With r2SCAN+rVV10 with HSE06 band edges, we obtain for a missing selenium atom in YPSe3S (P-1, #2) (2i position, fractional coordinates 0.12, 0.53, 0.77) (remark: further charges may be stable) an emission width at 300 K (electron capture at charge +1) of 0.46 eV.
Calculations on a sulfur antisite on the zinc site in ordered Cd0.8Zn0.2S (R3m, #160) with DD-RSH-CAM (remark: further charges may be stable) yield a transition level above valence band (+2/+1) of 0.35 eV, a transition level below conduction band (+2/+1) of 2.42 eV, a transition level above valence band (+1/0) of 1.01 eV, a transition level below conduction band (+1/0) of 1.76 eV, a transition level above valence band (0/-2) of 2.43 eV and a transition level below conduction band (0/-2) of 0.34 eV.
Calculations on the (103) surface of Mg4Ag3 (I4/mmm) (ending in half a plane of Ag over Mg, Mg, Ag and Ag) with r2SCAN meta-GGA yield a surface energy of 1.08 J/m².
With r2SCAN+rVV10 with HSE06 band edges, we obtain for a native bismuth interstitial in BiSbTe3 (R3m, #160) (remark: further charges may be stable) a transition level above valence band (+3/+2) of 0.63 eV, a transition level below conduction band (+3/+2) of 0.01 eV, a transition level above valence band (+2/+1) of 0.64 eV, a transition level below conduction band (+2/+1) of 0.00 eV, a transition level above valence band (+1/0) of 0.64 eV and a transition level below conduction band (+1/0) of 0.00 eV.
Calculations on a missing sulfur atom in Ag2HgSnSeS3 (Cm, #8) (4b position, fractional coordinates 0.36, 0.26, 0.24, optimal growth conditions for forming the defect) with r2SCAN+rVV10 with HSE06 band edges (remark: further charges may be stable) yield a formation energy with Fermi level in mid gap of 1.25 eV.
Calculations on a neutral missing copper atom in CaCuF4 (calcium copper fluoride) (I4/mcm, #140) (Cu-rich) with r2SCAN meta-GGA yield a defect formation energy of 5.49 eV.
Calculations on Gd on Pd's site in PdGeSeS2 (C2/m) with r2SCAN+rVV10 with HSE06 band edges (remark: 4f levels left out) yield a transition level above valence band (+1/0) of 1.64 eV, a transition level below conduction band (+1/0) of 0.40 eV, a transition level above valence band (0/-1) of 1.91 eV and a transition level below conduction band (0/-1) of 0.14 eV.
Calculations on a praseodymium antisite on the cesium site in CsPrS2 (cesium praseodymium sulfide) (R-3m, #166) with r2SCAN+rVV10 with HSE06 band edges (remark: further charges may be stable) yield an emission width at 300 K (hole capture at charge +1) of 0.40 eV.
Calculations on the (10-10) surface of YAl3C3 (P63/mmc) (ending in Al2C (out of Al3C3) over AlC2 (out of Al3C3) and 2 Y) with r2SCAN meta-GGA yield a surface energy of 1.79 J/m².
With r2SCAN+rVV10, we obtain for a random substitutional alloy of CuGaTe1.5Se0.5 (I-42d, #122) an energy of formation of -0.37 eV per atom.
With r2SCAN meta-GGA, we obtain for defect-spinel Al2S3(110) (outermost layer a half-occupied layer of Al, subsurface Al3S6) a tensile surface stress averaged over directions of 1.4 N/m.
Calculations on a native germanium interstitial in ordered Sn0.25Ge0.75O2 (Immm, #71) with HSE06 hybrid DFT (remark: further charges may be stable) yield a transition level above valence band (+4/+2) of 2.17 eV, a transition level below conduction band (+4/+2) of 1.13 eV, a transition level above valence band (+2/+1) of 3.23 eV, a transition level below conduction band (+2/+1) of 0.07 eV, a transition level above valence band (+1/0) of 3.28 eV and a transition level below conduction band (+1/0) of 0.02 eV.